Simulation summary

r2SCAN predicts that triclinic Pd2CuAgF8 in #2 has a shortest Cu–F bond length of 1.89 Å, a shortest Pd–F bond length of 1.95 Å and a shortest Ag–F bond length of 2.28 Å.

r2SCAN gives Ni8Si2B in C2/m a shortest Ni–B bond length of 1.99 Å and a shortest Ni–Si bond length of 2.24 Å.

r2SCAN predicts that hexagonal CuTbSi in #194 has a shortest Cu–Si bond length of 2.38 Å and a shortest Tb–Cu bond length of 3.05 Å.

r2SCAN+rVV10 predicts that Hg4SiSe6 in Cc has a shortest Si–Se bond length of 2.25 Å and a shortest Hg–Se bond length of 2.60 Å.

r2SCAN+U predicts that monoclinic VNiO4 in #8 has a shortest V–O bond length of 1.71 Å and a shortest Ni–O bond length of 1.87 Å.

r2SCAN gives ScPdAuIn in F-43m a shortest Pd–In bond length of 2.87 Å, a shortest Sc–Au bond length of 2.87 Å and a shortest Sc–Pd bond length of 2.87 Å.

r2SCAN predicts that tetragonal PtIr3Zr2Si4 in #115 has a shortest Ir–Si bond length of 2.29 Å, a shortest Pt–Si bond length of 2.44 Å and a shortest Zr–Si bond length of 3.00 Å.

r2SCAN gives orthorhombic Al5Zn2Ca in #71 a shortest Zn–Al bond length of 2.51 Å and a shortest Ca–Zn bond length of 3.11 Å.

r2SCAN predicts that tetragonal Ga2Ir4NiFe in #123 has a shortest Ir–Ga bond length of 2.59 Å, a shortest Ni–Ir bond length of 2.59 Å and a shortest Fe–Ir bond length of 2.60 Å.

r2SCAN+U predicts that orthorhombic BiCe3O4Cl4 in #25 has a shortest Bi–O bond length of 2.25 Å, a shortest Ce–O bond length of 2.36 Å and a shortest Ce–Cl bond length of 3.09 Å.

r2SCAN gives monoclinic CeCs3F7 in #8 a shortest Ce–F bond length of 2.22 Å and a shortest Cs–F bond length of 2.91 Å.

r2SCAN+rVV10 gives orthorhombic Rb2P3 in #70 a first-neighbor distance r(P–P) of 2.16 Å and a shortest Rb–P bond length of 3.42 Å.